Calculated properties

corundum (aluminum oxide), Ga-H pair (Ga_Al–H_i), μ_tot(q = -2) = 1 μB, μ_tot(q = -3) = 0 μB, q = -3 in a metastable atomic configuration by DD-r²SCAN (remark: the pair isn't bound at some charges) → configuration-coordinate difference ΔQ between the q = -2 and q = -3 equilibrium geometries 1.68 amu^½ Å, largest atomic displacement between the -2 and -3 charge states 0.13 angstrom
wurtzite zinc(II) oxide (P63mc, no. 186), Pt atom occupying a Zn lattice site (Pt_Zn), net spin moment: 1 μB for charge +1, 0 μB for charge 0 by r2SCAN (remark: the spin is unsure) → configuration-coordinate difference ΔQ between the q = +1 and q = 0 equilibrium geometries 3.34 amu^½ Å, largest atomic displacement between the +1 and 0 charge states 0.32 angstrom
w-aluminum nitride, C-vacancy pair (C_N–V_Al), μ_tot(q = 0) = 0 μB, μ_tot(q = -1) = 1 μB, q = -1 in a metastable atomic configuration by DD-r²SCAN (remark: it has rearranged away from the named sites; one charge is never the lowest (negative U); the same atoms are lower as another defect) → configuration-coordinate difference ΔQ between the q = 0 and q = -1 equilibrium geometries 1.13 amu^½ Å, largest atomic displacement between the 0 and -1 charge states 0.11 angstrom
antiferrodistortive STO, Ru atom occupying a Ti lattice site (Ru_Ti), net spin moment: 2 μB for charge +2, 3 μB for charge +1 by HISS (remark: depends on the cell's size; may include a distortion of the host itself) → configuration-coordinate difference ΔQ between the q = +2 and q = +1 equilibrium geometries 1.56 amu^½ Å, largest atomic displacement between the +2 and +1 charge states 0.08 angstrom
4H-silicon carbide, Al-Si pair (Al_Si–Si_C), on the quasi-cubic site of C and the quasi-cubic site of Si, net spin 0 μB at charge +1 and 1 μB at charge 0 by HSE06 → configuration-coordinate difference ΔQ between the q = +1 and q = 0 equilibrium geometries 1.65 amu^½ Å, largest atomic displacement between the +1 and 0 charge states 0.25 angstrom
cubic yttria (Ia-3, no. 206), Si atom occupying an Y lattice site (Si_Y), 6-coordinate Y site, mean Y–O bond length 2.28 Å, spin-only moments 1 μB (charge 0) and 0 μB (charge -1), charge 0 in a higher-lying local minimum by HISS (remark: it has rearranged away from the named sites; one charge is never the lowest (negative U)) → configuration-coordinate difference ΔQ between the q = 0 and q = -1 equilibrium geometries 2.42 amu^½ Å, largest atomic displacement between the 0 and -1 charge states 0.15 angstrom
c-silicon, Al-C pair (Al_Si–C_i), μ_tot(q = +1) = 0 μB, μ_tot(q = 0) = 1 μB, q = 0 in a metastable atomic configuration by HSE06 (remark: it has rearranged away from the named sites; the same atoms are lower as another defect) → configuration-coordinate difference ΔQ between the q = +1 and q = 0 equilibrium geometries 0.78 amu^½ Å, largest atomic displacement between the +1 and 0 charge states 0.07 angstrom